DFT-PBEsol run on bare β-Si3N4(0001), band of the C-H stretch of CH2 bonded to C and N (the highest in wavenumber of 3 such; 2 modes per cell) at the reacting site after the step Hf(NEtMe)4 → Hf(NEtMe)3* + NEtMe*, 1.5 nm² cell (remark: the product may have lower forms) finished: mean length of the stretching bonds = 1.103 Å
harmonic transition-state theory on r2SCAN+rVV10//rev-vdW-DF2 run on the reaction Ta(HN(CH3)2)(N(CH3)2)(NH2)* → Ta(N(CH3)2)(NH2)* + HN(CH3)2* on N-terminated ε-TaN(10-11) (remark: the same calculation in rev-vdW-DF2 missed its lab check on barriers) finished: log10 of the forward rate constant in s⁻¹ (200 °C) = 6.2, log10 of the forward rate constant in s⁻¹ (300 °C) = 7.6, log10 of the forward rate constant in s⁻¹ (400 °C) = 8.7, log10 of the backward rate constant in s⁻¹ (300 °C, per site at unit coverages) = 1.5
rev-vdW-DF2//r2SCAN+rVV10 run on bulk MnCl2 (R-3m), etch reaction MnCl2(s) + CH4(g) → MnCl(CH3)(g) + HCl(g) (remark: only r2SCAN+rVV10 has a lab check's verdict) finished: overall reaction energy per atom removed = 3.92 eV
DFT-r2SCAN run on asymmetric 21.8° tilt grain boundary about [0001], (5 -8 3 0)/(1 -1 0 0) in hcp Ru finished: radius of the largest interstitial hole, to the nearest nucleus = 2.08 Å
HSE06 + transition-state theory with r2SCAN prefactors run on (H2)_i in a-InZnO (In:Zn = 2:1), mean over sites beside voids (remark: a learned potential made the glass; not checked against measurements; only 4 of 8 sites gave a value) finished: log10 of the lowest-barrier hop's rate per second (charge 0, H2 moves to another place, at 100 °C) = 0.3, log10 of the lowest-barrier hop's rate per second (charge 0, H2 moves to another place, at 250 °C) = 3.7, log10 of the lowest-barrier hop's rate per second (charge 0, H2 moves to another place, at 400 °C) = 5.6
B2GP-PLYP-D3(BJ)//ωB97X-D3(BJ) run on gaseous RuF3(OH), name: trifluoro(hydroxo)ruthenium (remark: not checked against measurements) finished: anion vertical detachment energy = 4.08 eV
detailed balance with unit sticking on r2SCAN+rVV10//rev-vdW-DF2 run on SiH3I adsorbate on the silicon-terminated (112) face of tetragonal-phase WSi2 (remark: the same calculation in rev-vdW-DF2 missed its lab check on binding energies) finished: log10 of the desorption rate constant in s⁻¹ (200 °C) = 10.6, log10 of the desorption rate constant in s⁻¹ (300 °C) = 11.3, log10 of the desorption rate constant in s⁻¹ (400 °C) = 11.8
r2SCAN molecular dynamics run on (100) face of Si0.5Ge0.5 with a dimer reconstruction of 2×1 periodicity and one chemisorbed chlorine per dimer atom, recoil ejection of GeCl from the surface, kick along the outward normal to the group GeCl as a whole, which has 2 Ge-Ge and 1 Ge-Si bonds to the surface and whose Ge lies 2.05 Å below the highest atom, 1.22 nm² cell at 0 K, one trajectory after a recoil of 7.011 eV finished: greatest force pulling the GeCl back = 3.81 eV/Å, rise of the GeCl at the greatest force = 1.12 Å, angle of its flight from the normal (as the GeCl comes clear) = 28 degrees, kinetic energy of its lateral motion (as the GeCl comes clear) = 0.13 eV, kinetic energy of its rotation and vibration (as the GeCl comes clear) = 0.14 eV, kinetic energy of the slab (as the GeCl comes clear) = 0.84 eV
RPBE on rescaled rev-vdW-DF2 geometries run on one Pt atom in Ir(100) (substitutional site, top surface layer) (remark: the same calculation in rev-vdW-DF2 missed its lab check on pure metals; the real surface reconstructs, unlike this one) finished: substitution energy (Pt taken from solid Pt, Ir returned to solid Ir) = -0.47 eV, segregation energy (from the like site 3.8 Å deep, negative if this site is favored) = -0.65 eV
r2SCAN+rVV10 run on Mo(110) bearing 0.9 terrace F per nm², etch step *MoOF + *F → MoOF2(g) (the Mo is an adatom, and takes F from the terrace), 1.12 nm² cell (remark: not checked against measurements) finished: reaction energy (to the adsorbed products, before desorption) = 0.53 eV
ωB97M-V//r2SCAN+rVV10 run on bulk ZrF4 (C2/c), etch reaction ZrF4(s) + 4 C2H6(g) → Zr(C2H5)4(g) + 4 HF(g) (remark: only r2SCAN+rVV10 has a lab check's verdict) finished: overall reaction energy per atom removed = 12.81 eV
r2SCAN-D4//ωB97X-D3(BJ) (ωB97X-V for some structures) run on initial complex of MoOF4 with Al(CH3)2Cl on the gas-phase ligand-exchange pathway to MoOClF3 + Al(CH3)2F, singlet (remark: not checked against measurements) finished: enthalpy at 298 K relative to the separated reactants = -62.3 kJ/mol